First-principles data

amorphous SiO2 with 4.1 OH/nm², reaction O-H* + O-TaCl4* → (O)2TaCl3* + HCl (later ligand exchange; following O-H* + TaCl5 → O-TaCl4* + HCl; the grafted Ta is bonded to one O and one OH of the surface), surface cell area 1.45 nm² by rev-vdW-DF2//r2SCAN+rVV10 (remark: r2SCAN+rVV10 missed its lab check on barriers; a higher saddle may lie on the way; one patch of a glass that a learned potential made; the saddle may be that of another motion) → activation energy 0.46 eV, backward barrier from the adsorbed products 0.08 eV, energetic span of the reaction path, desorption included (largest rise from any state to a later one) 0.75 eV
otherwise hydrogen-terminated Si(001) 2x1 surface, reaction PH3(g) → PH2* + H* (dissociative adsorption) at neighbouring atoms of two dimers in one row (bare Si and bare Si), surface cell area 2.36 nm² by rev-vdW-DF2//r2SCAN+rVV10 (remark: r2SCAN+rVV10 missed its lab check on barriers) → forward reaction barrier from the adsorbed state 0.07 eV, apparent activation energy (TS relative to the separated reactants) -0.98 eV, reverse activation energy 1.57 eV